DFT results

| Compound | Space group | Functional | Result |
|---|---|---|---|
| Pt2Ir3La | P6/mmm | r2SCAN | states at Fermi level with spin-orbit coupling 0.75 per eV per atom; cohesive energy with spin-orbit coupling 6.11 eV/atom |
| BaVS2O8 | R-3 | r2SCAN+U | mean spins with what they induce (V) 3 μB |